Calculated properties

- Mg4In4SiTe12 (C2): r2SCAN+rVV10 average volume per atom 34.7 A^3/atom
- AgCuWTe4 (I222): r2SCAN+rVV10 G-modulus 15 GPa, Young's modulus 38 GPa
- KRh3O6 (Cmcm): DFT-r2SCAN E_f -1.09 eV atom⁻¹
- Zr5Ta4C5N4 (R-3m): DFT-r2SCAN E_f -1.22 eV atom⁻¹
- Na2(NO2)(NO3) (C2), no spin: DFT-r2SCAN mass density 2.28 g/cm³, cohesive energy 3.83 eV atom⁻¹
- SrLa4O6 (Cmcm): DFT-r2SCAN average volume per atom 17.3 A^3/atom
- Ta33Ni7Si8 (I422): DFT-r2SCAN compression modulus 223 GPa
- CaPm30N30S (R-3): DFT-r2SCAN mass density 7.74 g/cm³
- CsSc12Hf8B4S18 (Pmm2): DFT-PBEsol average volume per atom 18.0 A^3/atom
- La4Si2TeS (R-3m), (01-18) surface: r2SCAN+rVV10 WF 3.55 eV
- Zr2In (10-10) surface (P63/mmc): DFT-r2SCAN γ_surf 1.74 J m⁻²
- ZnO2 (Pnnm): DFT-r2SCAN average volume per atom 9.8 A^3/atom